crystal, space group, case, method, remark, result
PtNb2Se6, #12, (010) in-plane biaxial strain of -0.8%, r2SCAN+D3(BJ), -, longest Se–neighbour distance in the first coordination sphere 2.729 angstrom; out-of-plane strain ε⊥ for the (010) orientation 0.236 %
ordered Hf0.25Ti0.75Se2, #12, under an applied pressure of 2 GPa, DFT-r2SCAN, -, longest Se–neighbour distance in the first coordination sphere 2.664 angstrom; relative change in volume ΔV/V0 -3.050 %
In5GaSe6, Cm, -1% biaxial strain in the (001) plane, HSE06+D3, -, longest Se–neighbour distance in the first coordination sphere 2.645 angstrom; out-of-plane strain ε⊥ for the (001) orientation 0.697 %
ordered MgSe0.125Te0.875, #42, (100) in-plane biaxial strain of +0.75%, DFT-HSE06, -, longest Se–neighbour distance in the first coordination sphere 2.618 angstrom; out-of-plane strain ε⊥ for the (100) orientation -0.653 %
Sr5N2Se2, #12, (001) in-plane biaxial strain of +3%, DFT-HSE06, -, longest Se–neighbour distance in the first coordination sphere 3.284 angstrom; out-of-plane strain ε⊥ for the (001) orientation -1.967 %
LuNbSe4, #15, (001) in-plane biaxial strain of +1%, DFT-r2SCAN, -, longest Se–neighbour distance in the first coordination sphere 2.996 angstrom; out-of-plane strain ε⊥ for the (001) orientation -0.793 %
ordered SnSe0.25S0.75, #6, (010) in-plane biaxial strain of -2.4%, DFT-HSE06, -, longest Se–neighbour distance in the first coordination sphere 3.245 angstrom
Cu2HfSSe2, #12, [010] axis strained uniaxially by -2.4%, DFT-HSE06, -, longest Se–neighbour distance in the first coordination sphere 2.878 angstrom; average transverse strain 0.650 %
K2Cd2STeSe, #8, (001) in-plane biaxial strain of -1.5%, DFT-HSE06, -, longest Se–neighbour distance in the first coordination sphere 2.758 angstrom; out-of-plane strain ε⊥ for the (001) orientation 1.336 %
wurtzite-stannite MgCu2SiSe4, -, [010] axis strained uniaxially by -0.5%, DFT-HSE06, -, longest Se–neighbour distance in the first coordination sphere 2.612 angstrom
Se, Cmme, at 4.5 GPa, r2SCAN+D3(BJ), doubtful: the cell's symmetry or starting geometry may have kept it from a lower structure, longest Se–neighbour distance in the first coordination sphere 2.221 angstrom; relative change in volume ΔV/V0 -25.08 %
FeSeO, P21/c, +1.2% biaxial strain in the (100) plane, DFT-HSE06, -, longest Se–neighbour distance in the first coordination sphere 2.368 angstrom; out-of-plane strain ε⊥ for the (100) orientation -0.457 %
Sc4PSeS2, #10, (100) in-plane biaxial strain of -1%, DFT-r2SCAN, -, longest Se–neighbour distance in the first coordination sphere 2.730 angstrom; out-of-plane strain ε⊥ for the (100) orientation 0.886 %
Y7Ni2TeSe, #44, -, DFT-r2SCAN, -, longest Se–neighbour distance in the first coordination sphere 3.196 angstrom
LuInSc2Tl4Se8, #12, under an applied pressure of 2 GPa, DFT-r2SCAN, -, longest Se–neighbour distance in the first coordination sphere 2.785 angstrom; relative change in volume ΔV/V0 -3.865 %
HgZn4SeTe4, Cm, at 4.5 GPa, DFT-HSE06, -, longest Se–neighbour distance in the first coordination sphere 2.471 angstrom; relative change in volume ΔV/V0 -7.541 %
ordered GeSe0.75Te0.25, #6, [010] axis strained uniaxially by -1.6%, r2SCAN+rVV10, -, longest Se–neighbour distance in the first coordination sphere 2.569 angstrom; average transverse strain 0.716 %
ZrMo2Se4Te2, #8, (010) in-plane biaxial strain of +1.5%, r2SCAN+rVV10, -, longest Se–neighbour distance in the first coordination sphere 2.721 angstrom; out-of-plane strain ε⊥ for the (010) orientation -0.722 %
TaSe5, #63, under an applied pressure of 4.5 GPa, r2SCAN+D3(BJ), -, longest Se–neighbour distance in the first coordination sphere 2.718 angstrom; relative change in volume ΔV/V0 -13.48 %
NbCr2Se5S, #8, [010] axis strained uniaxially by +0.5%, rev-vdW-DF2, -, longest Se–neighbour distance in the first coordination sphere 2.609 angstrom; average transverse strain -0.116 %
Mg2SnCdSe4, #12, (010) in-plane biaxial strain of +0.75%, DFT-HSE06, -, longest Se–neighbour distance in the first coordination sphere 2.970 angstrom; out-of-plane strain ε⊥ for the (010) orientation -0.582 %
Mg2Cd8S6TeSe3, #6, under an applied pressure of 4 GPa, DFT-r2SCAN, -, longest Se–neighbour distance in the first coordination sphere 2.621 angstrom; relative change in volume ΔV/V0 -6.136 %
Ta2Se3, #11, (001) in-plane biaxial strain of +1.5%, DFT-r2SCAN, -, longest Se–neighbour distance in the first coordination sphere 3.185 angstrom; out-of-plane strain ε⊥ for the (001) orientation -0.873 %
Sn2MnSe3S3, #8, (001) in-plane biaxial strain of +1%, r2SCAN+rVV10, -, longest Se–neighbour distance in the first coordination sphere 2.674 angstrom
CaAg2PbSSe3, P1, at 1.5 GPa, DFT-PBEsol, -, longest Se–neighbour distance in the first coordination sphere 3.231 angstrom; relative change in volume ΔV/V0 -3.752 %
Pb2Sn2SeS3, #65, [001] axis strained uniaxially by +0.5%, DFT-r2SCAN, -, longest Se–neighbour distance in the first coordination sphere 3.020 angstrom; average transverse strain -0.153 %
GeAsSe, #52, -, r2SCAN+D3(BJ), -, longest Se–neighbour distance in the first coordination sphere 2.379 angstrom
Sc4Sb3Se, #65, (001) in-plane biaxial strain of -0.5%, DFT-r2SCAN, -, longest Se–neighbour distance in the first coordination sphere 2.862 angstrom; out-of-plane strain ε⊥ for the (001) orientation 0.356 %
C8H20Cl4Se2Sn, P21/c, at 2 GPa, r2SCAN+D3(BJ), -, longest Se–neighbour distance in the first coordination sphere 1.965 angstrom; relative change in volume ΔV/V0 -10.80 %
Zn4SSe2Te, #25, under an applied pressure of 1 GPa, DFT-PBEsol, -, longest Se–neighbour distance in the first coordination sphere 2.448 angstrom; relative change in volume ΔV/V0 -1.514 %
BaSnCuSe3, P21/m, +2% biaxial strain in the (010) plane, DFT-r2SCAN, -, longest Se–neighbour distance in the first coordination sphere 2.912 angstrom; out-of-plane strain ε⊥ for the (010) orientation -1.324 %
TaMo2Se6, #8, (001) in-plane biaxial strain of -2.4%, r2SCAN+D3(BJ), -, longest Se–neighbour distance in the first coordination sphere 2.562 angstrom; out-of-plane strain ε⊥ for the (001) orientation 1.327 %